| Crystal | System | Theory | Energy change on adsorption of the intact molecule (negative if bound) [eV] |
|---|---|---|---|
| bare Ru(0001) | bis(cyclopentadienyl)cobalt adsorbed, 1.01 nm² cell | r²SCAN+rVV10 | -1.92 |